DFT results

1. O6 Pb2 Sn1 Ti1 in P4/mmm, #123, at 8 GPa: MACE-MPA-0+D3(BJ) (machine-learned potential) atomic volume 12 A^3/atom
2. Br1 F1 Tl2 in P4/mmm, #123: HSEsol computed lowest direct bandgap 1.928 eV
3. Al1 C4 Si1 V6 in P6̄m2, #187: r²SCAN near-Fermi-level density of states (DOS, window half-width ≈ 0.4 eV) 0.553 states/eV per atom
4. As1 Ga1 P2, two-dimensional (2D) nanosheet, uniaxial ε = +0.75% along the shortest lattice translation: WC strain energy Es 0.383 meV per atom, uniaxial stress (tension positive) 0.546 N/m